DFT results

* Gd₃CuSi₂ in Pnma: PBE+U maximum atom-resolved spin moment 7.070 μ_B
* CuZn2GaSe4 in R3m, +2% biaxial strain in the (0001) plane: DFT (r2SCAN) lattice strain Δd/d0 of the (0001) planes -1.241 %